Within r²SCAN, barium azide (C2/m) is found to have a formation energy of -0.21 eV per atom. When Ba(N3)2 (monoclinic, P21/m) is measured, the formation enthalpy is -22.3 kJ/mol (298 K).
Within r²SCAN+U, NaCo2AuO4 (P-6m2) is found to have a density of 8.15 g/cm³ and an energy above competing phases of 29 meV/atom.